First-principles data

Task: estimate the r2SCAN on r2SCAN+rVV10 geometries result for a C atom (bonded to 3 H and O; one of 4 alike) of intact adsorbed Ti(OMe)4 on bare Mo(110) (coverage 0.89 per nm²).
Answer: Bader charge on C in the ground state 0.51 e, final-state Bader charge of C, including the core-hole charge -0.61 e, extra electrons in the adsorbate's Bader volumes with the core hole relative to the ground state (overestimate of charge transfer) 0.58 and max–min spread in initial-state C 1s chemical shifts among like atoms 0.17 eV

Task: estimate the harmonic transition-state theory on optB88-vdW//rev-vdW-DF2 result for the reaction Rh(CH2CHCHCH2)(Cp)* + O* → Rh(Cp)* + CH2CHCH(CH2)O* on Rh(100) (remark: the same calculation in rev-vdW-DF2 missed its lab check on barriers; an adsorbate's ring lies on the surface, and has nearly left its metal; the saddle is only one stage's, and another may be higher; a lower path, on which other bonds change too, may exist; DFT didn't follow the whole path).
Answer: log10 of the forward rate coefficient in s⁻¹ per surface site at 200 °C, for unit coverages of the reactants -14.5, log10 of the forward rate coefficient in s⁻¹ per surface site at 300 °C, for unit coverages of the reactants -10.0 and log10 of the forward rate coefficient in s⁻¹ per surface site at 400 °C, for unit coverages of the reactants -6.8

Task: estimate the harmonic transition-state theory on RPBE//rev-vdW-DF2 result for Si2H6* dissociation to 2 SiH3* on the Si-terminated (112) surface of tetragonal MoSi2 with 4.8 Cl adatoms per nm² (cell cross-section 1.24 nm^2) (remark: the surface itself rearranges; the layer rearranges into a higher form than its reference, and a lower one may exist; DFT didn't follow the whole path; further bonds break past the saddle; the reactant is unbound in this method, so this means little).
Answer: 200 °C forward rate constant, log10(k/s⁻¹) -3.7, 300 °C forward rate constant, log10(k/s⁻¹) -1.1 and 400 °C forward rate constant, log10(k/s⁻¹) 0.8

Task: estimate the r2SCAN+rVV10//rev-vdW-DF2 result for the splitting of surface-bound H2O2 into surface-bound OOH and one hydrogen adatom on iridium (111) precovered with methylcyclopentadienyl at an areal density of 1.9 nm⁻² (cell cross-section 1.61 nm^2) (remark: not checked against measurements; an adsorbed state may be short-lived).
Answer: ΔE_rxn (species adsorbed separately) -0.33 eV

Q: What does r²SCAN give for an In atom (bonded to 5 O and 1 H; to 6 O without the defect; 1.94 Å from the defect) at an O vacancy holding one H (charge +1; as H on metal; the missing O was bonded to 1 In and 2 Ga; nearest metals Ga at 1.7 Å, In at 2.0 Å, Ga at 2.6 Å, Ga at 3.3 Å and In at 3.4 Å) in a-InGaO (In:Ga = 1:2) (remark: not checked against measurements; a learned potential made the glass; without the cell's charged background, about 0.2 eV higher per unit of positive charge; with the core hole its sign may differ)?
A: The initial-state contribution to the In 1s binding energy shift from the average over In atoms in the defect-free film is 0.70 eV and the initial-state In 1s core-level shift (CLS) from the same atom's binding energy in the pristine structure is 0.52 eV.

Task: estimate the rev-vdW-DF2//r2SCAN+rVV10 result for the reaction O-H* + O-Ta(NMe2)4* → (O)2Ta(NMe2)3* + HNMe2 (later ligand exchange; following O-H* + Ta(NMe2)5 → O-Ta(NMe2)4* + HNMe2; the grafted Ta is bonded to two O of the surface) on hydroxylated monoclinic ZrO2(001), with 7.5 bridging OH per nm² (slab area 1.07 nm² per cell) (remark: r2SCAN+rVV10 missed its lab check on barriers).
Answer: reaction barrier 0.02 eV and reverse barrier from the adsorbed products 0.57 eV

Q: What does PBEsol on HSE06 geometries give for an yttrium–oxygen defect pair (Y_Al–O_i) in corundum (Al2O3) (charge -1, spin 1/2, about C1 symmetry, nucleus: O with 4 Al at 1.85 to 1.98 Å, 2.23 Å from the atom with the most spin) (remark: this charge is never the stable one)?
A: The ¹⁷O isotropic hyperfine coupling constant is -22.6 MHz, the ¹⁷O anisotropic HFCC A_aniso (A∥ = A_iso + 2A_aniso) is -7.20 MHz, the CQ(¹⁷O) is 1.90 MHz and the Voronoi spin population of the atom is 0.042 electrons.

Task: estimate the r2SCAN+rVV10 result for a Zr atom (bonded to 4 Cl, and to 2 O of the surface) of intact adsorbed ZrCl4 on OH/H-terminated AlN(10-10) (one OH on each top-layer Al, one H on each top-layer N) (at a coverage of 1.08/nm²) (remark: the surface is metastable, as it has a lower form).
Answer: minimum Zr–Cl bond length 2.36 Å, longest Zr–Cl bond 2.51 Å, r(Zr_ads–O_surf) 2.26 Å and vertical offset Δz from the highest non-H atom of the pre-adsorption surface 1.7 Å

Q: What does r2SCAN+rVV10//rev-vdW-DF2 give for CH3Br adsorbed on Sc/Si-terminated ScSi(010) (axes c < a < b) (remark: the same calculation in rev-vdW-DF2 missed its lab check)?
A: The energy of adsorption (negative = exothermic) is -0.73 eV and the formation energy relative to CH4(g), HBr(g) and H2(g) is 0.12 eV.

Q: What does r²SCAN give for heavily silicon-doped BP (F-43m, 2.7×10²¹ dopant atoms/cm³ on 6.25% of the phosphorus sites) (neutral dopants in a periodic supercell, undoped r2SCAN lattice parameters, without SOC) (remark: not checked against measurements)?
A: The cell volume times rms matrix element of the dopant potential between valence states separated by 0.98 Å⁻¹ and lying 0.48 eV from the band edge is 78 eV Å³.

Q: What does rev-vdW-DF2 give for the reaction Cu(hfac)* → Cu* + hfac* on Al/Cu-terminated η2-CuAl(001) (axes b < c < a) (hfac: hexafluoroacetylacetonate) (remark: this method puts whole depositions too far uphill)?
A: The ΔE_rxn (species adsorbed separately) is 0.12 eV.

Q: What does r²SCAN give for an isolated [100] wire in vacuum, 1.28 nm in diameter, of TiAl (#123) (indices of the four-atom cell, 32 atoms per repeat (Al16Ti16), 300 K, axial current) (remark: not checked against measurements; magnetic here, unlike the bulk, perhaps spuriously)?
A: The Sharvin conductance is 4.15 G₀, the G_ballistic/A is 0.249 ×10¹⁵ S/m², the ballistic conductance per unit area relative to bulk is 0.292, the fraction of bulk conductivity at the same constant scattering time is 0.132 and the percentage of ballistic conductance carried by majority-spin electrons is 43 %.